Relaxed structures from a DFT study of Ta(NtBu)(NEt2)3 adsorbed on Ge(100)-(2×1), with one OH and one H on each dimer, and every OH on the same side of the row

They can include metastable forms and reference structures, such as a clean host or a free molecule. Learned potentials proposed many of the starting structures, and made any amorphous part.

A slab (C16Ge112H87N4O8Ta), relaxed in r2SCAN+rVV10 with the first 64 atoms held:
228
Lattice="15.9997 0 0 0 15.9997 0 0 0 35" pbc="T T F"
H 0.801 2 5.005
H 3.195 2 5
H 4.801 2.001 5.005
H 7.194 2.001 5
H 8.801 2 5.005
H 11.194 2 5
H 12.801 2.001 5.005
H 15.194 2.001 5
H 0.803 6 5.005
H 3.202 6 5.012
H 4.803 6 5.005
H 7.202 6 5.012
H 8.803 6 5.005
H 11.202 6 5.012
H 12.803 6 5.005
H 15.202 6 5.012
H 0.801 9.999 5.005
H 3.195 9.999 5
H 4.801 10 5.005
H 7.194 10 5
H 8.801 9.999 5.005
H 11.194 9.999 5
H 12.801 10 5.005
H 15.194 10 5
H 0.803 14 5.005
H 3.202 13.999 5.012
H 4.803 14 5.005
H 7.202 13.999 5.012
H 8.803 14 5.005
H 11.202 13.999 5.012
H 12.803 14 5.005
H 15.202 13.999 5.012
Ge 2 2 5.94
Ge 6 2 5.94
Ge 10 2 5.94
Ge 14 2 5.94
Ge 2 6 5.94
Ge 6 6 5.94
Ge 10 6 5.94
Ge 14 6 5.94
Ge 2 10 5.94
Ge 6 10 5.94
Ge 10 10 5.94
Ge 14 10 5.94
Ge 2 14 5.94
Ge 6 14 5.94
Ge 10 14 5.94
Ge 14 14 5.94
Ge 2 0 7.354
Ge 6 0 7.354
Ge 10 0 7.354
Ge 14 0 7.354
Ge 2 4 7.354
Ge 6 4 7.354
Ge 10 4 7.354
Ge 14 4 7.354
Ge 2 8 7.354
Ge 6 8 7.354
Ge 10 8 7.354
Ge 14 8 7.354
Ge 2 12 7.354
Ge 6 12 7.354
Ge 10 12 7.354
Ge 14 12 7.354
Ge 0.001 0.036 8.765
Ge 3.999 0.032 8.766
Ge 7.999 0.028 8.764
Ge 12 0.03 8.762
Ge 0.012 3.979 8.769
Ge 3.987 3.974 8.764
Ge 8.009 3.962 8.755
Ge 11.992 3.966 8.756
Ge 0.003 8.03 8.765
Ge 3.997 8.03 8.764
Ge 8.001 8.029 8.76
Ge 11.999 8.03 8.759
Ge 0.007 11.973 8.764
Ge 3.993 11.972 8.763
Ge 8.004 11.974 8.758
Ge 11.996 11.976 8.758
Ge 0.036 6.008 10.11
Ge 3.968 6.002 10.101
Ge 8.022 5.99 10.078
Ge 11.984 5.995 10.079
Ge 0.005 14.005 10.094
Ge 4.001 14.001 10.098
Ge 8.002 13.998 10.099
Ge 12.002 14.002 10.095
Ge 8.005 10.005 10.243
Ge 11.989 10.006 10.242
Ge 0.006 2.007 10.262
Ge 3.991 2.004 10.259
Ge 7.998 1.998 10.255
Ge 11.996 2 10.254
Ge 0.013 10 10.256
Ge 3.983 10.002 10.255
Ge 6.002 5.935 11.394
Ge 14 5.947 11.407
Ge 10.004 6.017 11.484
Ge 2.002 14.01 11.47
Ge 6.002 13.97 11.469
Ge 10.004 14.002 11.468
Ge 14.004 13.98 11.461
Ge 2.007 6.055 11.554
Ge 2.001 2.024 11.738
Ge 5.995 1.997 11.711
Ge 9.998 2.007 11.716
Ge 13.999 2 11.708
Ge 5.998 10.008 11.677
Ge 9.998 10.001 11.715
Ge 13.995 10.014 11.677
Ge 1.998 9.986 11.75
Ge 6.001 7.858 12.852
Ge 13.996 7.873 12.875
Ge 5.999 4.098 13.016
Ge 9.997 4.113 13.019
Ge 14.008 4.098 13.016
Ge 1.991 12.11 13.007
Ge 5.998 12.078 13.037
Ge 10.001 12.104 13.011
Ge 14 12.091 13.024
Ge 2.002 15.908 13.032
Ge 6 15.885 12.995
Ge 10.001 15.905 13.023
Ge 14.004 15.89 12.995
Ge 2.004 4.129 13.064
Ge 9.99 7.92 13.061
Ge 2.007 7.943 13.189
Ge 12.059 7.236 14.205
Ge 7.93 7.265 14.219
Ge 4.022 4.738 14.316
Ge 7.997 4.742 14.273
Ge 12.004 4.727 14.272
Ge 15.985 4.745 14.308
Ge 4.142 7.261 14.297
Ge 15.889 7.259 14.282
Ge 0 12.718 14.287
Ge 3.984 12.708 14.28
Ge 8.006 12.722 14.28
Ge 11.997 12.717 14.282
Ge 4.02 15.223 14.26
Ge 7.997 15.233 14.256
Ge 12.018 15.231 14.252
Ge 15.997 15.232 14.261
H 4.039 4.176 15.746
H 8.001 4.174 15.701
H 12.012 4.239 15.731
H 0.009 12.195 15.733
H 3.94 12.18 15.722
H 8.042 12.222 15.732
H 11.993 12.203 15.731
H 15.953 4.217 15.752
O 12.45 7.943 15.832
O 4.815 8.003 15.783
O 7.768 8.029 15.829
O 15.508 7.925 15.906
O 0.09 15.917 15.923
O 4.218 15.902 15.92
O 8.088 15.907 15.924
O 12.199 15.918 15.909
H 14.543 7.995 15.999
H 6.815 8.097 16.031
H 7.213 15.933 16.329
H 15.215 15.955 16.329
H 2.523 9.269 16.384
H 3.387 15.888 16.408
H 11.361 15.91 16.386
H 11.772 7.768 16.494
H 2.435 6.704 16.594
H 4.378 7.936 16.676
H 6.731 10.588 16.698
H 6.531 5.421 16.97
H 0.97 9.368 17.221
H 5.061 10.405 17.198
H 5.675 12.79 17.183
C 2.049 9.333 17.367
H 0.91 6.79 17.478
H 4.901 5.657 17.579
C 1.994 6.817 17.591
H 8.777 6.845 17.557
C 6.05 10.698 17.555
H 8.844 10.91 17.608
H 8.938 9.157 17.708
H 5.514 3.29 17.762
H 8.704 5.098 17.797
H 2.384 10.26 17.841
C 5.917 5.403 17.883
C 6.029 12.157 17.999
H 2.321 5.971 18.2
C 2.442 8.134 18.24
C 8.811 6.056 18.309
C 8.903 10.07 18.303
H 7.021 12.517 18.279
N 3.878 8.109 18.4
C 5.935 4.001 18.477
N 6.425 9.762 18.613
H 6.946 3.665 18.714
H 9.786 6.059 18.802
N 6.364 6.443 18.803
H 9.832 10.174 18.868
H 5.361 12.298 18.852
C 7.711 6.255 19.346
Ta 5.463 8.145 19.26
C 7.71 10.049 19.252
H 5.339 3.962 19.392
H 0.677 8.248 19.503
C 1.764 8.262 19.61
H 7.655 11.004 19.794
H 7.712 5.408 20.046
H 7.954 7.134 19.96
H 7.88 9.294 20.03
H 2.053 9.199 20.09
H 2.066 7.437 20.259
H 3.998 10.475 20.303
H 5.49 10.953 21.115
H 3.848 5.78 21.255
N 5.239 8.195 21.255
C 4.485 10.562 21.279
H 6.23 6.381 21.581
H 3.921 11.288 21.867
C 4.529 9.227 22.001
C 5.452 6.986 22.052
C 4.205 6.124 22.229
H 3.501 8.907 22.224
H 3.397 6.676 22.711
H 4.425 5.248 22.843
H 5.841 7.28 23.038
H 5.026 9.363 22.973

A slab (C16Ge112H87N4O8Ta), relaxed in r2SCAN+rVV10 with the first 64 atoms held:
228
Lattice="15.9997 0 0 0 15.9997 0 0 0 35" pbc="T T F"
H 0.801 2 5.005
H 3.195 2 5
H 4.801 2.001 5.005
H 7.194 2.001 5
H 8.801 2 5.005
H 11.194 2 5
H 12.801 2.001 5.005
H 15.194 2.001 5
H 0.803 6 5.005
H 3.202 6 5.012
H 4.803 6 5.005
H 7.202 6 5.012
H 8.803 6 5.005
H 11.202 6 5.012
H 12.803 6 5.005
H 15.202 6 5.012
H 0.801 9.999 5.005
H 3.195 9.999 5
H 4.801 10 5.005
H 7.194 10 5
H 8.801 9.999 5.005
H 11.194 9.999 5
H 12.801 10 5.005
H 15.194 10 5
H 0.803 14 5.005
H 3.202 13.999 5.012
H 4.803 14 5.005
H 7.202 13.999 5.012
H 8.803 14 5.005
H 11.202 13.999 5.012
H 12.803 14 5.005
H 15.202 13.999 5.012
Ge 2 2 5.94
Ge 6 2 5.94
Ge 10 2 5.94
Ge 14 2 5.94
Ge 2 6 5.94
Ge 6 6 5.94
Ge 10 6 5.94
Ge 14 6 5.94
Ge 2 10 5.94
Ge 6 10 5.94
Ge 10 10 5.94
Ge 14 10 5.94
Ge 2 14 5.94
Ge 6 14 5.94
Ge 10 14 5.94
Ge 14 14 5.94
Ge 2 0 7.354
Ge 6 0 7.354
Ge 10 0 7.354
Ge 14 0 7.354
Ge 2 4 7.354
Ge 6 4 7.354
Ge 10 4 7.354
Ge 14 4 7.354
Ge 2 8 7.354
Ge 6 8 7.354
Ge 10 8 7.354
Ge 14 8 7.354
Ge 2 12 7.354
Ge 6 12 7.354
Ge 10 12 7.354
Ge 14 12 7.354
Ge 0.003 0.033 8.764
Ge 3.997 0.03 8.766
Ge 8.002 0.032 8.76
Ge 11.998 0.035 8.762
Ge 0.011 3.975 8.767
Ge 3.989 3.971 8.764
Ge 8.01 3.967 8.758
Ge 11.991 3.972 8.763
Ge 0.003 8.028 8.763
Ge 3.996 8.028 8.762
Ge 8.004 8.028 8.758
Ge 11.997 8.027 8.761
Ge 0.007 11.971 8.763
Ge 3.993 11.972 8.762
Ge 8.007 11.973 8.758
Ge 11.994 11.973 8.76
Ge 0.029 6.004 10.104
Ge 3.974 6 10.098
Ge 8.027 5.997 10.084
Ge 11.981 6 10.099
Ge 0.011 14.002 10.095
Ge 3.994 13.999 10.1
Ge 8.01 14.002 10.09
Ge 11.994 14.005 10.089
Ge 3.983 10 10.25
Ge 8.011 10.001 10.242
Ge 11.985 9.999 10.245
Ge 0.006 2.003 10.26
Ge 3.99 2.001 10.26
Ge 8.004 1.999 10.254
Ge 11.993 2.004 10.259
Ge 0.012 9.997 10.253
Ge 6.007 5.95 11.398
Ge 14.004 5.956 11.421
Ge 6.007 13.977 11.448
Ge 13.999 13.984 11.442
Ge 2.004 6.038 11.533
Ge 9.998 6.023 11.511
Ge 2.001 14.001 11.487
Ge 10.002 14.006 11.475
Ge 1.997 2.012 11.739
Ge 5.999 1.996 11.701
Ge 9.996 2.009 11.728
Ge 13.999 2.003 11.707
Ge 1.998 9.982 11.744
Ge 6 10.001 11.667
Ge 9.997 9.995 11.726
Ge 13.994 10.005 11.673
Ge 6.001 7.868 12.873
Ge 14.005 7.878 12.904
Ge 6.008 4.097 12.998
Ge 9.992 4.112 13.041
Ge 14.01 4.1 13.022
Ge 1.99 12.093 13.028
Ge 6.01 12.082 12.999
Ge 9.998 12.104 13.014
Ge 13.988 12.092 12.993
Ge 6.005 15.883 12.982
Ge 9.997 15.904 13.039
Ge 14.003 15.887 12.979
Ge 2 4.121 13.053
Ge 2.017 7.926 13.149
Ge 9.985 7.925 13.102
Ge 1.998 15.902 13.051
Ge 12.069 7.236 14.231
Ge 12.027 15.228 14.248
Ge 4.027 4.73 14.28
Ge 7.983 4.741 14.289
Ge 12.008 4.725 14.283
Ge 15.991 4.746 14.312
Ge 4.122 7.249 14.287
Ge 7.914 7.255 14.256
Ge 15.926 7.265 14.282
Ge 4.013 12.703 14.257
Ge 7.997 12.709 14.279
Ge 12 12.716 14.274
Ge 15.971 12.708 14.27
Ge 4.032 15.216 14.254
Ge 7.986 15.224 14.263
Ge 15.981 15.223 14.265
H 4.068 4.159 15.707
H 7.956 4.215 15.733
H 12.027 4.23 15.739
H 4.059 12.177 15.698
H 8.002 12.177 15.722
H 12.014 12.198 15.722
H 15.898 12.17 15.706
H 15.965 4.215 15.755
O 4.628 7.943 15.849
O 7.685 7.933 15.901
O 12.483 7.926 15.859
O 15.677 7.966 15.922
O 0.027 15.886 15.936
O 4.274 15.873 15.917
O 8.039 15.897 15.93
O 12.258 15.911 15.902
H 6.724 8.025 16.045
H 14.724 8.036 16.089
H 7.15 15.947 16.303
H 15.135 15.952 16.299
H 3.469 15.819 16.444
H 11.445 15.88 16.418
H 11.8 7.772 16.52
H 2.284 5.981 16.675
H 4.212 7.52 16.694
H 1.982 12.391 16.738
H 2.78 10.072 16.997
H 1.758 7.605 17.107
H 1.045 10.087 17.123
H 6.455 10.133 17.127
H 4.746 10.452 17.142
H 5.87 12.594 17.27
C 2.183 6.687 17.519
C 1.955 10.422 17.639
H 4.088 4.999 17.687
H 6.186 6.38 17.743
C 1.99 11.942 17.732
C 5.642 10.5 17.769
N 3.525 6.983 18.044
H 0.219 6.002 18.073
C 5.911 11.953 18.153
H 1.121 12.326 18.268
H 2.89 12.274 18.253
C 4.234 5.767 18.459
C 1.206 6.102 18.53
H 8.253 9.927 18.454
H 15.309 10.351 18.476
H 6.898 12.077 18.602
C 5.72 6.004 18.657
H 7.816 8.235 18.657
H 1.521 5.118 18.879
H 6.216 5.074 18.94
H 15.574 8.668 18.936
N 5.456 9.61 18.915
N 2.065 9.761 18.941
H 5.167 12.307 18.87
Ta 3.704 8.696 19.208
C 7.911 9.187 19.18
C 15.594 9.697 19.302
H 3.801 5.366 19.386
H 1.119 6.761 19.398
H 5.902 6.731 19.453
C 6.595 9.59 19.836
H 8.687 9.091 19.943
C 0.969 10.046 19.864
H 14.838 9.805 20.082
H 0.984 11.104 20.158
H 6.713 10.572 20.314
H 6.354 8.888 20.634
H 1.158 9.468 20.768
N 3.695 8.159 20.895
H 4.793 5.838 21.695
H 2.278 6.062 21.768
H 5.823 7.179 22.218
C 3.699 7.632 22.229
C 4.877 6.665 22.401
H 1.534 7.555 22.358
C 2.385 6.882 22.48
H 4.763 9.336 23.039
H 3.003 9.491 23.096
C 3.834 8.794 23.22
H 4.898 6.257 23.414
H 2.359 6.472 23.492
H 3.836 8.43 24.25

A slab (C16Ge112H87N4O8Ta), relaxed in r2SCAN+rVV10 with the first 64 atoms held:
228
Lattice="15.9997 0 0 0 15.9997 0 0 0 35" pbc="T T F"
H 0.801 2 5.005
H 3.195 2 5
H 4.801 2.001 5.005
H 7.194 2.001 5
H 8.801 2 5.005
H 11.194 2 5
H 12.801 2.001 5.005
H 15.194 2.001 5
H 0.803 6 5.005
H 3.202 6 5.012
H 4.803 6 5.005
H 7.202 6 5.012
H 8.803 6 5.005
H 11.202 6 5.012
H 12.803 6 5.005
H 15.202 6 5.012
H 0.801 9.999 5.005
H 3.195 9.999 5
H 4.801 10 5.005
H 7.194 10 5
H 8.801 9.999 5.005
H 11.194 9.999 5
H 12.801 10 5.005
H 15.194 10 5
H 0.803 14 5.005
H 3.202 13.999 5.012
H 4.803 14 5.005
H 7.202 13.999 5.012
H 8.803 14 5.005
H 11.202 13.999 5.012
H 12.803 14 5.005
H 15.202 13.999 5.012
Ge 2 2 5.94
Ge 6 2 5.94
Ge 10 2 5.94
Ge 14 2 5.94
Ge 2 6 5.94
Ge 6 6 5.94
Ge 10 6 5.94
Ge 14 6 5.94
Ge 2 10 5.94
Ge 6 10 5.94
Ge 10 10 5.94
Ge 14 10 5.94
Ge 2 14 5.94
Ge 6 14 5.94
Ge 10 14 5.94
Ge 14 14 5.94
Ge 2 0 7.354
Ge 6 0 7.354
Ge 10 0 7.354
Ge 14 0 7.354
Ge 2 4 7.354
Ge 6 4 7.354
Ge 10 4 7.354
Ge 14 4 7.354
Ge 2 8 7.354
Ge 6 8 7.354
Ge 10 8 7.354
Ge 14 8 7.354
Ge 2 12 7.354
Ge 6 12 7.354
Ge 10 12 7.354
Ge 14 12 7.354
Ge 0.002 11.961 8.748
Ge 0 0.033 8.755
Ge 4.001 0.028 8.764
Ge 8 0.029 8.771
Ge 11.998 0.031 8.763
Ge 0.002 3.973 8.758
Ge 4.002 3.964 8.765
Ge 8.002 3.961 8.771
Ge 11.995 3.966 8.765
Ge 0.001 8.024 8.757
Ge 3.999 8.029 8.758
Ge 8 8.033 8.762
Ge 12.001 8.029 8.757
Ge 4.003 11.978 8.763
Ge 8.001 11.99 8.773
Ge 11.994 11.98 8.763
Ge 0.008 5.998 10.094
Ge 3.999 5.999 10.089
Ge 8.005 6 10.09
Ge 12.006 6.001 10.089
Ge 0.004 13.992 10.061
Ge 4.016 14.005 10.105
Ge 8.003 14.016 10.132
Ge 11.981 14.009 10.104
Ge 0 2.005 10.245
Ge 0.001 9.993 10.238
Ge 3.993 10 10.242
Ge 7.996 10.008 10.247
Ge 12.001 10 10.239
Ge 4.008 1.992 10.264
Ge 8.003 1.99 10.279
Ge 11.984 1.994 10.263
Ge 1.992 13.984 11.434
Ge 14.009 13.971 11.422
Ge 2.006 5.99 11.469
Ge 6.001 5.988 11.451
Ge 10.008 6.001 11.459
Ge 14.006 5.986 11.458
Ge 6.001 14.011 11.51
Ge 10.002 14.035 11.521
Ge 1.996 2 11.704
Ge 6.002 1.969 11.745
Ge 13.996 2.004 11.695
Ge 1.995 9.999 11.698
Ge 5.988 10.01 11.696
Ge 10.003 10.009 11.691
Ge 14.003 9.999 11.688
Ge 9.998 1.969 11.76
Ge 14.013 15.877 12.939
Ge 2 4.096 13.024
Ge 5.993 4.097 13.009
Ge 10.011 4.107 13.01
Ge 14.002 4.098 13.019
Ge 2.001 7.901 13.009
Ge 5.995 7.903 12.979
Ge 10.004 7.915 12.997
Ge 14.01 7.901 12.986
Ge 1.99 12.101 12.99
Ge 5.985 12.091 13.029
Ge 10.008 12.095 13.006
Ge 14.009 12.092 12.99
Ge 1.985 15.883 12.971
Ge 6.018 15.884 13.112
Ge 9.975 15.894 13.158
Ge 7.999 4.757 14.236
Ge 4.016 7.243 14.246
Ge 7.998 7.264 14.231
Ge 12.016 7.26 14.235
Ge 15.991 15.231 14.221
Ge -0.001 4.724 14.284
Ge 4.002 4.73 14.283
Ge 12.006 4.754 14.273
Ge 0.004 7.238 14.251
Ge 8.006 12.648 14.279
Ge 3.968 12.714 14.277
Ge 12.018 12.695 14.264
Ge 15.997 12.72 14.262
Ge 3.953 15.236 14.263
Ge 12.084 15.206 14.255
Ge 7.974 15.171 14.471
H 9.933 2.262 15.538
H 4.01 4.225 15.736
H 15.996 4.212 15.734
H 7.997 4.267 15.692
H 12.022 4.282 15.735
H 8.035 11.979 15.659
H 3.892 12.151 15.702
H 12.063 12.157 15.703
H 15.998 12.201 15.708
O 0.121 7.928 15.909
O 4.2 7.935 15.901
O 8.102 7.918 15.907
O 12.173 7.945 15.895
O 12.551 15.842 15.883
O 0.07 15.932 15.877
O 3.867 15.946 15.915
O 7.926 15.654 16.143
H 2.951 15.976 16.218
H 7.223 8.012 16.294
H 11.32 7.973 16.344
H 15.254 7.969 16.33
H 15.182 15.978 16.256
H 7.692 1.876 16.416
H 3.357 7.966 16.366
H 9.741 14.069 16.496
H 11.86 15.718 16.544
H 10.16 0.889 16.625
C 10.194 1.977 16.562
H 6.844 13.6 16.654
H 5.223 2.025 16.802
H 11.215 2.304 16.753
H 5.128 13.89 16.836
H 5.863 11.458 17.039
H 10.111 11.715 17.238
N 7.874 2.005 17.412
H 9.177 3.674 17.422
C 6.032 13.582 17.379
H 11.226 13.905 17.428
H 6.874 3.86 17.45
C 10.129 13.869 17.501
C 9.232 2.587 17.558
C 5.463 2.268 17.84
C 5.856 12.152 17.883
H 8.633 12.381 17.949
C 9.72 12.465 17.93
C 6.834 2.894 17.968
H 4.697 2.949 18.214
Ta 7.88 15.827 18.235
H 5.404 1.343 18.418
H 4.912 12.011 18.413
N 6.341 14.569 18.416
N 9.667 14.92 18.411
H 3.569 14.001 18.486
H 9.552 2.401 18.585
H 6.665 11.868 18.56
H 12.434 15.425 18.573
H 3.846 15.725 18.711
H 10.094 12.23 18.928
H 11.516 0.867 19.042
H 7.094 3.066 19.012
C 3.96 14.747 19.181
C 11.788 15.852 19.345
C 5.418 14.487 19.548
C 10.538 15.013 19.587
N 7.792 0.529 19.893
H 10.836 14.008 19.916
H 5.496 13.501 20.026
H 3.341 14.719 20.081
H 5.745 15.217 20.283
H 12.385 15.919 20.258
H 9.962 15.454 20.395
H 8.689 2.989 20.715
H 6.177 2.587 20.753
C 7.717 1.103 21.209
H 9.805 1.705 21.204
H 5.542 1.045 21.333
C 8.826 2.149 21.399
C 6.352 1.767 21.451
H 7.14 15.214 22.116
H 8.877 15.519 22.161
C 7.897 15.987 22.254
H 8.821 2.54 22.42
H 6.302 2.172 22.465
H 7.804 0.391 23.266

A slab (C16Ge112H87N4O8Ta), relaxed in r2SCAN+rVV10 with the first 64 atoms held:
228
Lattice="15.9997 0 0 0 15.9997 0 0 0 35" pbc="T T F"
H 0.801 2 5.005
H 3.195 2 5
H 4.801 2.001 5.005
H 7.194 2.001 5
H 8.801 2 5.005
H 11.194 2 5
H 12.801 2.001 5.005
H 15.194 2.001 5
H 0.803 6 5.005
H 3.202 6 5.012
H 4.803 6 5.005
H 7.202 6 5.012
H 8.803 6 5.005
H 11.202 6 5.012
H 12.803 6 5.005
H 15.202 6 5.012
H 0.801 9.999 5.005
H 3.195 9.999 5
H 4.801 10 5.005
H 7.194 10 5
H 8.801 9.999 5.005
H 11.194 9.999 5
H 12.801 10 5.005
H 15.194 10 5
H 0.803 14 5.005
H 3.202 13.999 5.012
H 4.803 14 5.005
H 7.202 13.999 5.012
H 8.803 14 5.005
H 11.202 13.999 5.012
H 12.803 14 5.005
H 15.202 13.999 5.012
Ge 2 2 5.94
Ge 6 2 5.94
Ge 10 2 5.94
Ge 14 2 5.94
Ge 2 6 5.94
Ge 6 6 5.94
Ge 10 6 5.94
Ge 14 6 5.94
Ge 2 10 5.94
Ge 6 10 5.94
Ge 10 10 5.94
Ge 14 10 5.94
Ge 2 14 5.94
Ge 6 14 5.94
Ge 10 14 5.94
Ge 14 14 5.94
Ge 2 0 7.354
Ge 6 0 7.354
Ge 10 0 7.354
Ge 14 0 7.354
Ge 2 4 7.354
Ge 6 4 7.354
Ge 10 4 7.354
Ge 14 4 7.354
Ge 2 8 7.354
Ge 6 8 7.354
Ge 10 8 7.354
Ge 14 8 7.354
Ge 2 12 7.354
Ge 6 12 7.354
Ge 10 12 7.354
Ge 14 12 7.354
Ge 4.002 0.029 8.762
Ge 7.996 0.028 8.763
Ge 12.003 0.029 8.758
Ge 15.997 0.027 8.761
Ge 4.006 3.972 8.762
Ge 7.993 3.973 8.762
Ge 12.006 3.974 8.758
Ge 15.994 3.975 8.759
Ge 4.002 8.034 8.764
Ge 7.997 8.031 8.767
Ge 12.002 8.032 8.761
Ge 15.998 8.036 8.762
Ge 4.01 11.974 8.766
Ge 7.989 11.972 8.765
Ge 12.01 11.967 8.759
Ge 15.991 11.971 8.763
Ge 4.009 6.003 10.095
Ge 7.995 6 10.099
Ge 12.009 6.003 10.091
Ge 15.995 6.006 10.089
Ge 4.029 14.004 10.102
Ge 7.973 14 10.099
Ge 12.025 13.997 10.085
Ge 15.978 13.999 10.097
Ge 7.983 2.001 10.25
Ge 12.01 2.001 10.242
Ge 15.984 2 10.243
Ge 4.012 1.999 10.251
Ge 4.005 10.003 10.26
Ge 7.989 10.002 10.261
Ge 12.003 9.999 10.255
Ge 15.993 10.004 10.26
Ge 2 5.986 11.445
Ge 2.003 13.953 11.415
Ge 10.006 13.951 11.4
Ge 6 6.002 11.484
Ge 10.007 5.979 11.451
Ge 14.003 6.006 11.473
Ge 6.003 14.04 11.534
Ge 13.997 14.024 11.512
Ge 1.993 2.008 11.669
Ge 5.997 1.985 11.741
Ge 10 2.002 11.668
Ge 13.996 1.995 11.725
Ge 2 10.003 11.71
Ge 5.996 10.015 11.74
Ge 9.998 9.997 11.704
Ge 13.995 10.01 11.728
Ge 2 15.878 12.889
Ge 10 15.869 12.875
Ge 1.988 4.092 12.993
Ge 5.991 4.095 13.026
Ge 10.01 4.082 13
Ge 13.998 4.105 13.012
Ge 2.003 7.888 12.985
Ge 5.998 7.903 13.046
Ge 10.004 7.884 12.986
Ge 13.997 7.904 13.036
Ge 2.009 12.102 13.022
Ge 10.005 12.099 13.001
Ge 13.99 12.114 13.043
Ge 5.997 12.124 13.056
Ge 6.013 15.93 13.149
Ge 13.982 15.926 13.103
Ge 0.024 7.227 14.25
Ge 0.07 15.24 14.225
Ge 0 4.715 14.273
Ge 3.972 4.708 14.27
Ge 8.012 4.704 14.258
Ge 11.999 4.71 14.278
Ge 3.985 7.223 14.265
Ge 8.028 7.218 14.255
Ge 11.989 7.224 14.262
Ge 0.008 12.729 14.283
Ge 8.025 12.734 14.284
Ge 11.981 12.743 14.291
Ge 3.987 12.754 14.312
Ge 3.916 15.275 14.273
Ge 8.119 15.254 14.287
Ge 11.913 15.257 14.261
H 0.014 4.195 15.72
H 3.904 4.172 15.707
H 8.054 4.178 15.698
H 12.009 4.177 15.721
H 0.027 12.236 15.74
H 8.063 12.166 15.712
H 11.954 12.217 15.736
H 3.962 12.224 15.756
O 0.494 15.936 15.848
O 8.63 15.952 15.845
O 3.64 0 15.899
O 0.242 7.909 15.906
O 4.049 7.886 15.936
O 8.255 7.875 15.92
O 12.055 7.898 15.929
O 11.683 15.934 15.906
H 10.722 0.026 16.05
H 2.683 0.069 16.05
H 3.163 7.942 16.314
H 11.171 7.942 16.314
H 7.436 7.848 16.428
H 15.422 7.886 16.412
H 15.818 15.781 16.516
H 6.23 14.098 16.613
H 8.18 15.57 16.689
H 6.016 4.57 16.757
H 6.787 2.242 16.975
H 5.048 2.255 17.025
H 5.715 15.728 17.041
H 8.769 2.43 17.122
H 10.47 2.09 17.208
H 9.929 4.558 17.211
C 6.11 14.799 17.459
C 5.935 2.571 17.59
C 5.968 4.088 17.734
H 7.979 13.078 17.684
C 9.633 2.496 17.792
H 10.096 14.426 17.819
H 4.119 14.141 17.938
N 7.438 15.07 18.032
C 9.904 3.96 18.124
H 5.071 4.459 18.234
H 3.255 2.49 18.306
H 6.838 4.398 18.315
C 5.09 14.223 18.43
C 8.111 13.84 18.465
H 12.198 1.916 18.61
H 10.864 4.089 18.627
H 3.492 0.792 18.726
C 9.593 14.053 18.715
H 11.715 0.239 18.84
H 9.125 4.36 18.776
H 5.378 13.231 18.783
N 5.987 1.867 18.873
N 9.377 1.659 18.965
H 10.066 13.114 19.009
C 3.501 1.809 19.124
Ta 7.601 0.778 19.202
C 11.811 1.204 19.341
H 4.982 14.876 19.3
H 7.641 13.442 19.375
H 9.759 14.772 19.521
C 4.852 2.131 19.755
C 10.478 1.651 19.931
H 2.713 1.898 19.873
H 12.553 1.112 20.137
H 4.86 3.18 20.083
H 10.596 2.648 20.379
H 4.998 1.524 20.648
H 10.191 0.982 20.742
N 7.522 0.241 20.887
H 8.606 13.926 21.724
H 6.086 14.115 21.656
H 5.289 15.592 22.216
C 7.457 15.699 22.214
H 9.584 15.275 22.322
C 8.636 14.746 22.443
C 6.141 14.929 22.381
H 8.447 1.411 23.098
H 6.684 1.536 23.065
C 7.519 0.851 23.224
H 6.062 14.507 23.386
H 8.604 14.325 23.451
H 7.473 0.474 24.248
